Computed values

Tl2FrCl3 (I4/mmm), neutral Fr-site vacancy, 30-atom cell, from the pure elements by DFT-r2SCAN => formation energy E_f 4.78 eV
NbSnPtS6 (P3m1), Ta substituting for Pt, 1 in 4 by r2SCAN+rVV10 => substitution energy E_sub -1.26 eV
Hf2Zr2C2SO (P2/m) by OFR2 (remark: doubtful: it includes the strain energy of another functional's geometry) => formation enthalpy -1.66 eV/atom
Co4AgAl5 (P4/mmm), (110) surface, 8.0 Å film by HISS (remark: doubtful: it includes the strain energy of another functional's geometry) => surface energy γ 2.27 J/m^2